{"compound": "gaseous CoMe(CO)", "system": "name: carbonyl(methyl)cobalt", "method": "binary-encounter-Bethe (BEB) theory on Hartree-Fock orbitals with an ωB97M-V threshold", "remark": "not checked against measurements", "total electron-impact ionization cross section at 500 eV [Å²]": 5.07, "total electron-impact ionization cross section at 1000 eV [Å²]": 3.22}